HSE06 on r²SCAN geometries gives a Zn atom (bonded to 4 O; 3.35 Å from the defect) at interstitial H (charge -1; as a hydroxyl; nearest metals Ga at 2.4 Å, In at 2.4 Å, Ga at 2.6 Å, Ga at 2.7 Å and Ga at 3.3 Å) in amorphous In-Ga-Zn oxide (In:Ga:Zn = 1:4:1) (remark: such values missed their lab check; a learned potential made the glass; metals trap two of the electrons, and in HSE06 such forms are almost never as stable as charge +1; includes a lasting rearrangement of the glass) a ⁶⁷Zn quadrupole coupling constant (C_Q) of 15.6 MHz.

HSE06 on r²SCAN geometries predicts that a Zn atom (neighbours O at 1.93, 2.04, 2.12 and 2.15 Å; H at 1.77 Å; nearest metal Zn at 2.66 Å; 1.77 Å from the defect) at interstitial H (charge -1; as H on metal; nearest metals Zn at 1.8 Å, Zn at 1.9 Å, In at 2.1 Å, Zn at 2.9 Å and Zn at 3.0 Å) in a-In-Zn-O (cation ratio In:Zn = 1:3) (remark: such values missed their lab check; a learned potential made the glass; usually not the lowest form at this charge; the sign means little, as η is near 1) has a ⁶⁷Zn quadrupole coupling constant (C_Q) of 7.7 MHz and an asymmetry parameter η of the electric field gradient tensor of 0.89.

LAK on r²SCAN geometries predicts that a Zn atom (bonded to 4 O at 1.85 to 2.11 Å) in a-InGaZnO4 (quenched, defect-free, sample ID 4) (remark: such values missed their lab check; a learned potential made the glass) has a ⁶⁷Zn quadrupole coupling constant (C_Q) of -31.4 MHz.

r²SCAN gives a Zn atom (bonded to 4 O; to 5 O without the defect; 3.43 Å from the defect) at interstitial H (charge -1; as a hydroxyl; nearest metals In at 2.2 Å, Zn at 2.4 Å, Zn at 2.5 Å, In at 2.5 Å and In at 2.9 Å) in a-In–Ga–Zn–O with cation ratio In:Ga:Zn = 5:1:6 (remark: such values missed their lab check; a learned potential made the glass; metals trap two of the electrons, and in HSE06 such forms are almost never as stable as charge +1; includes a lasting rearrangement of the glass) a ⁶⁷Zn quadrupole coupling constant (C_Q) of -16.7 MHz and an asymmetry parameter η of the electric field gradient tensor of 0.58.

LAK on r²SCAN geometries gives a Zn atom (bonded to 4 O; 3.65 Å from the defect) at interstitial H (charge -1; as H on metal; nearest metals Ga at 1.6 Å, Zn at 2.4 Å, Ga at 3.0 Å, Ga at 3.2 Å and Zn at 3.3 Å) in a-Ga-Zn-O (cation ratio Ga:Zn = 1:1) (remark: such values missed their lab check; a learned potential made the glass; usually not the lowest form at this charge) a ⁶⁷Zn quadrupole coupling constant (C_Q) of 21.2 MHz.

r²SCAN gives a Zn atom (neighbours O at 1.88, 1.88 and 2.01 Å; nearest metal Zn at 2.91 Å; 1.94 Å from the defect) at an O vacancy (charge +2; the missing O was bonded to 1 Ga and 2 Zn; nearest metals Zn at 1.9 Å, Zn at 2.1 Å, Ga at 2.6 Å, Ga at 3.1 Å and Zn at 3.2 Å) in amorphous In-Ga-Zn oxide (In:Ga:Zn = 1:1:2) (remark: such values missed their lab check; a learned potential made the glass) a ⁶⁷Zn quadrupole coupling constant (C_Q) of 45.3 MHz and an asymmetry parameter η of the electric field gradient tensor of 0.69.

HSE06 on r²SCAN geometries gives a Zn atom (bonded to 4 O; 3.89 Å from the defect) at an O vacancy (charge 0; the missing O was bonded to 2 Ga and 1 Zn; nearest metals Ga at 1.6 Å, Ga at 1.7 Å, Zn at 1.8 Å, Ga at 3.7 Å and Zn at 3.9 Å) in a-In–Ga–Zn–O with cation ratio In:Ga:Zn = 1:3:2 (remark: such values missed their lab check; a learned potential made the glass) a ⁶⁷Zn quadrupole coupling constant (C_Q) of -13.8 MHz.

r²SCAN with semicore states gives a Zn atom (bonded to 5 O at 1.95 to 2.38 Å) in a-In–Ga–Zn–O with cation ratio In:Ga:Zn = 1:1:4 (quenched, defect-free, sample ID 3) (remark: such values missed their lab check; a learned potential made the glass) a ⁶⁷Zn quadrupole coupling constant (C_Q) of 24.4 MHz.

LAK on r²SCAN geometries gives a Zn atom (bonded to 4 O; 3.54 Å from the defect) at an O vacancy holding two H (charge 0; as two H on metals; the missing O was bonded to 1 Ga and 3 Zn; nearest metals Ga at 1.9 Å, Zn at 2.0 Å, Zn at 2.0 Å, Zn at 2.3 Å and Ga at 3.4 Å) in a-In–Ga–Zn–O with cation ratio In:Ga:Zn = 1:3:6 (remark: such values missed their lab check; a learned potential made the glass) a ⁶⁷Zn quadrupole coupling constant (C_Q) of 19.6 MHz.

LAK on r²SCAN geometries gives a Zn atom (bonded to 5 O at 2.05 to 2.18 Å) in a-Ga-Zn-O (cation ratio Ga:Zn = 1:5) (quenched, defect-free, sample ID 1) (remark: such values missed their lab check; a learned potential made the glass) a ⁶⁷Zn quadrupole coupling constant (C_Q) of 16.1 MHz.

LAK on r²SCAN geometries gives a Zn atom (with a share of the trapped electrons; neighbours O at 1.98, 2.00 and 2.07 Å; nearest metal Ga at 2.35 Å; 5.37 Å from the defect) at an O vacancy holding one H (charge -1; as H on metal; the missing O was bonded to 2 Ga and 1 Zn; nearest metals Zn at 1.6 Å, Ga at 1.8 Å, Zn at 3.0 Å, Ga at 3.2 Å and Zn at 3.3 Å) in amorphous Ga-Zn oxide (Ga:Zn = 1:2) (remark: such values missed their lab check; a learned potential made the glass; metals trap two of the electrons, and in HSE06 such forms are almost never as stable as charge +1; the sign means little, as η is near 1) a ⁶⁷Zn quadrupole coupling constant (C_Q) of -19.7 MHz and an asymmetry parameter η of the electric field gradient tensor of 0.96.

r²SCAN predicts that a Zn atom (bonded to 4 O; 3.88 Å from the defect) at an O vacancy holding one H (charge -1; as H on metal; the missing O was bonded to 2 In and 1 Ga; nearest metals Ga at 1.5 Å, In at 1.7 Å, In at 2.3 Å, Ga at 3.8 Å and In at 3.9 Å) in a-In–Ga–Zn–O with cation ratio In:Ga:Zn = 2:1:1 (remark: such values missed their lab check; a learned potential made the glass; metals trap two of the electrons, and in HSE06 such forms are almost never as stable as charge +1) has a ⁶⁷Zn quadrupole coupling constant (C_Q) of 15.1 MHz and an asymmetry parameter η of the electric field gradient tensor of 0.87.

LAK on r²SCAN geometries gives a Zn atom (neighbours O at 1.97, 1.99, 2.04 and 2.11 Å; nearest metal In at 3.13 Å; 3.66 Å from the defect) at an O vacancy (charge +2; the missing O was bonded to 3 In; nearest metals In at 1.9 Å, In at 2.1 Å, In at 2.6 Å, Zn at 2.9 Å and Zn at 3.3 Å) in a-In-Zn-O (cation ratio In:Zn = 1:1) (remark: such values missed their lab check; a learned potential made the glass) a ⁶⁷Zn quadrupole coupling constant (C_Q) of 18.2 MHz and an asymmetry parameter η of the electric field gradient tensor of 0.77.

r²SCAN predicts that a Zn atom (bonded to 6 O at 2.02 to 2.31 Å) in amorphous In-Ga-Zn oxide (In:Ga:Zn = 2:2:1) (defect-free, quenched sample 6) (remark: such values missed their lab check; a learned potential made the glass; the sign means little, as η is near 1) has a ⁶⁷Zn quadrupole coupling constant (C_Q) of 15.5 MHz and an asymmetry parameter η of the electric field gradient tensor of 0.93.

r²SCAN with semicore states gives a Zn atom (bonded to 4 O at 1.94 to 2.04 Å) in a-Ga-Zn-O (cation ratio Ga:Zn = 5:1) (quenched, defect-free, sample ID 2) (remark: such values missed their lab check; a learned potential made the glass) a ⁶⁷Zn quadrupole coupling constant (C_Q) of -17.6 MHz.

LAK on r²SCAN geometries predicts that a Zn atom (bonded to 4 O; 3.14 Å from the defect) at interstitial H (charge -1; as a hydroxyl; nearest metals Zn at 2.5 Å, Zn at 2.5 Å, Zn at 2.7 Å, In at 2.9 Å and Zn at 3.1 Å) in amorphous In-Zn oxide (In:Zn = 1:2) (remark: such values missed their lab check; a learned potential made the glass; it may ionize in a larger cell; metals trap two of the electrons, and in HSE06 such forms are almost never as stable as charge +1; includes a lasting rearrangement of the glass) has a ⁶⁷Zn quadrupole coupling constant (C_Q) of 39.5 MHz.

HSE06 on r²SCAN geometries gives a Zn atom (bonded to 4 O; 3.88 Å from the defect) at an O vacancy (charge 0; the missing O was bonded to 1 In, 1 Ga and 2 Zn; nearest metals In at 1.4 Å, Zn at 1.8 Å, Zn at 2.6 Å, Ga at 3.0 Å and Ga at 3.6 Å) in a-In–Ga–Zn–O with cation ratio In:Ga:Zn = 3:1:2 (remark: such values missed their lab check; a learned potential made the glass) a ⁶⁷Zn quadrupole coupling constant (C_Q) of -14.4 MHz.

r²SCAN gives a Zn atom (bonded to 4 O; 3.74 Å from the defect) at interstitial H (charge -1; as a hydroxyl; nearest metals In at 2.4 Å, In at 2.5 Å, Ga at 2.9 Å, Ga at 2.9 Å and In at 3.1 Å) in amorphous In-Ga-Zn oxide (In:Ga:Zn = 4:2:3) (remark: such values missed their lab check; a learned potential made the glass; it may ionize in a larger cell; metals trap two of the electrons, and in HSE06 such forms are almost never as stable as charge +1; includes a lasting rearrangement of the glass) a ⁶⁷Zn quadrupole coupling constant (C_Q) of -23.7 MHz and an asymmetry parameter η of the electric field gradient tensor of 0.59.

r²SCAN predicts that a Zn atom (neighbours O at 1.94, 1.95 and 1.96 Å; H at 1.69 Å; nearest metal In at 2.90 Å; 1.69 Å from the defect) at an O vacancy holding one H (charge +1; as H on metal; the missing O was bonded to 3 In and 1 Zn; nearest metals Zn at 1.8 Å, In at 2.2 Å, In at 2.4 Å, In at 2.6 Å and In at 3.2 Å) in amorphous In-Ga-Zn oxide (In:Ga:Zn = 2:1:2) (remark: such values missed their lab check; a learned potential made the glass; the sign means little, as η is near 1) has a ⁶⁷Zn quadrupole coupling constant (C_Q) of 16.3 MHz and an asymmetry parameter η of the electric field gradient tensor of 0.92.